Calculated properties

formula  symmetry  functional  modulus of rigidity (Hill average) [GPa]  polycrystalline Young's modulus (Hill) [GPa]  elastic modulus C11 [GPa]  elastic modulus C12 [GPa]  elastic modulus C13 [GPa]  elastic modulus C33 [GPa]  measured
ZrO2  I4/m  PET-OMat-S (machine-learned potential)  41.04  103.2  121.0  68.01  24.47  160.4  ZrO2 (monoclinic, P21/c): shear modulus 96.3 GPa (polycrystal, 298 K); ZrO2 (phase not stated): Young's modulus 207 GPa (ceramic)
NbGaC2  P3m1  PET-OMAD-S (machine-learned potential)  46.73  127.4  243.4  142.2  102.9  221.2  -
Ga3NPAs  P3m1  PET-MAD-S 1.6 (machine-learned potential)  49.28  125.5  155.2  62.56  49.04  203.7  -
MgHgS2  P-4m2  PET-MAD-S 1.6+D3(BJ) (machine-learned potential)  15.95  43.87  87.52  39.63  52.99  64.98  -